Task: estimate the DFT-r2SCAN result for tetragonal YV₂Pd₉ (P4/mmm, tetragonal).
Answer: mean Bader charge (Y) 1.72 e, mean Bader charge (V) 1.28 e and mean Bader charge (Pd) -0.47 e

Task: estimate the DFT-r2SCAN result for Ce6Ni6P17 (I-43m).
Answer: mean Bader charge (Ce) 1.66 e, mean Bader charge (Ni) -0.07 e and mean Bader charge (P) -0.56 e

Q: What does DFT-r2SCAN give for Ba5SrPd (Immm)?
A: The mean Bader charge (Ba) is 0.49 e, the mean Bader charge (Sr) is -0.63 e and the mean Bader charge (Pd) is -1.84 e.

Task: estimate the r²SCAN+rVV10 result for monoclinic C₁₂H₁₅ClFN (P2₁, monoclinic).
Answer: mean Bader charge (C) 0.07 e and mean Bader charge (H) 0.11 e

Q: What does r²SCAN+rVV10 give for tetragonal C₃₃H₂₀ (I4̄, tetragonal)?
A: The mean Bader charge (C) is -0.04 e and the mean Bader charge (H) is 0.07 e.

Q: What does r²SCAN+rVV10 give for trigonal KLiRuCl₆ (P3̄1c, trigonal)?
A: The mean Bader charge (K) is 0.88 e, the mean Bader charge (Li) is 0.91 e, the mean Bader charge (Ru) is 1.45 e and the mean Bader charge (Cl) is -0.54 e.

Task: estimate the r²SCAN+rVV10 result for cubic (NH₄)₂RuCl₆ (Fm3̄m, cubic).
Answer: mean Bader charge (N) -1.13 e, mean Bader charge (H) 0.49 e, mean Bader charge (Ru) 1.43 e and mean Bader charge (Cl) -0.52 e

Q: What does r²SCAN+rVV10 give for FePtTe4 (P2/m)?
A: The mean Bader charge (Fe) is 0.48 e, the mean Bader charge (Pt) is -0.44 e and the mean Bader charge (Te) is -0.01 e.

Q: What does r²SCAN+rVV10 give for monoclinic Ba₂Ni (C2/m, monoclinic)?
A: The mean Bader charge (Ba) is 0.55 e and the mean Bader charge (Ni) is -1.05 e.

Q: What does DFT-r2SCAN give for cubic CoFeCr₄S₈ (F4̄3m, cubic)?
A: The mean Bader charge (Co) is 0.95 e, the mean Bader charge (Fe) is 1.11 e, the mean Bader charge (Cr) is 1.42 e and the mean Bader charge (S) is -0.97 e.

Task: estimate the DFT-r2SCAN result for triclinic Sc₄MnZn (P1̄, triclinic).
Answer: mean Bader charge (Sc) 0.96 e, mean Bader charge (Mn) -1.78 e and mean Bader charge (Zn) -2.08 e

Task: estimate the r²SCAN+rVV10 result for triclinic C₈H₂Ag₅N₅O₉ (P1̄, triclinic).
Answer: mean Bader charge (H) 0.15 e

Q: What does r²SCAN+rVV10 give for triclinic C₁₆H₁₁N₃PtS₄ (P1̄, triclinic)?
A: The mean Bader charge (H) is 0.08 e.

Task: estimate the r²SCAN+rVV10 result for trigonal Li₂UBr₆ (P3̄1c, trigonal).
Answer: mean Bader charge (Li) 0.91 e, mean Bader charge (U) 2.22 e and mean Bader charge (Br) -0.67 e

Task: estimate the DFT-r2SCAN result for Sr3Fe(CN)3 (P-3).
Answer: mean Bader charge (Sr) 1.53 e, mean Bader charge (Fe) 0.24 e, mean Bader charge (C) 0.08 e and mean Bader charge (N) -1.69 e

Task: estimate the DFT-r2SCAN result for monoclinic NiPd₆Pt₂ (C2/m, monoclinic).
Answer: mean Bader charge (Ni) 0.52 e, mean Bader charge (Pd) 0.00 e and mean Bader charge (Pt) -0.26 e

Task: estimate the DFT-r2SCAN result for monoclinic Ce₂NiSe₄ (P2₁/m, monoclinic).
Answer: mean Bader charge (Ce) 1.79 e, mean Bader charge (Ni) 0.29 e and mean Bader charge (Se) -0.97 e

Task: estimate the DFT-r2SCAN result for CoNi12Sb3 (P4/mmm).
Answer: mean Bader charge (Co) 0.26 e, mean Bader charge (Ni) -0.10 e and mean Bader charge (Sb) 0.32 e

Q: What does r²SCAN+rVV10 give for monoclinic K₃Sc₂NpSe₆ (C2/m, monoclinic)?
A: The mean Bader charge (K) is 0.79 e, the mean Bader charge (Sc) is 1.82 e, the mean Bader charge (Np) is 1.80 e and the mean Bader charge (Se) is -1.30 e.

Task: estimate the DFT-r2SCAN result for orthorhombic CrNiAl₁₂ (Amm2, orthorhombic).
Answer: mean Bader charge (Al) 0.57 e

Q: What does DFT-r2SCAN give for tetragonal W₂Al₅ (P4/mbm, tetragonal)?
A: The mean Bader charge (W) is -2.46 e and the mean Bader charge (Al) is 0.98 e.

Q: What does r²SCAN+rVV10 give for triclinic C₂₁H₁₈Si (P1̄, triclinic)?
A: The mean Bader charge (C) is -0.17 e and the mean Bader charge (H) is 0.04 e.

Q: What does DFT-r2SCAN give for CrMnRuGe (I-4m2)?
A: The mean Bader charge (Cr) is 0.68 e, the mean Bader charge (Mn) is 0.52 e, the mean Bader charge (Ru) is -0.76 e and the mean Bader charge (Ge) is -0.44 e.

Q: What does DFT-r2SCAN give for monoclinic Na₃Ce₂MnS₆ (C2/m, monoclinic)?
A: The mean Bader charge (Na) is 0.86 e, the mean Bader charge (Ce) is 1.95 e, the mean Bader charge (Mn) is 1.30 e and the mean Bader charge (S) is -1.30 e.